| Formula | Space group | experiment | Method | Result |
|---|---|---|---|---|
| cubic Pd2TiIn | #225 | - | LAK | ΔH_f -0.50 eV/atom |
| orthorhombic BeSiN2 | Pna21 | a = 2.869, c = 4.668 Å (mean value; basic cell, superstructure ignored, on the paper's own axes) | B3LYP | a-axis length 4.987 Å; lattice parameter b 5.761 Å; unit-cell edge length c 4.689 Å |